DFT results

[r²SCAN+U+rVV10] (010)-oriented VMoO₂ surface in Pc: E_surf = 1.69 J m⁻²
[r2SCAN] (001)-oriented SrLa₈Ir₅ surface in C2/m: E_surf = 0.68 J m⁻²
[r2SCAN] Mn2Fe3Ge in P63/mmc, (10-13) surface: E_surf = 1.77 J m⁻²
[r²SCAN+rVV10] Sb3TeS6 in P21/m, (102) surface (remark: perhaps lowered by a distortion): E_surf = 0.25 J m⁻²
[r2SCAN] (0001)-oriented K₃BiAs₆Se₁₂ surface in P3̄: E_surf = 0.14 J m⁻²
[r2SCAN] (011̄3)-oriented LaMg₆Ge₂ surface in P3̄m1: E_surf = 0.63 J m⁻²
[r²SCAN+rVV10] Sr3Sn2Se7 in P21/c, (110) surface: E_surf = 0.48 J m⁻²
[r²SCAN+rVV10] (021)-oriented BaAs₂ surface in Pc (remark: may be polar): E_surf = 0.61 J m⁻²
[r²SCAN+rVV10] (210)-oriented SiAs₄Te₈ surface in F4̄3m: E_surf = 0.30 J m⁻²
[PBEsol] Zr4GaC2 in Cmcm, (001) surface: E_surf = 2.00 J m⁻²
[r2SCAN] Hf2Nb2C3 in C2/m, (101) surface: E_surf = 2.22 J m⁻²
[r2SCAN] (101̄0)-oriented GdFe₄B surface in P6/mmm: E_surf = 2.09 J m⁻²
[r2SCAN] strontium nitrate (Sr(NO₃)₂) in Pa3̄, (100) slab: E_surf = 0.28 J m⁻²
[r2SCAN] (105)-oriented Ag₂ZnIn₂S₅ surface in I4̄2d: E_surf = 0.49 J m⁻²
[r2SCAN] (110)-oriented Tb₃InC surface in Pm3̄m: E_surf = 1.33 J m⁻²
[r2SCAN] (010)-oriented Na₃Sr₂SbO₆ surface in Fddd: E_surf = 0.67 J m⁻²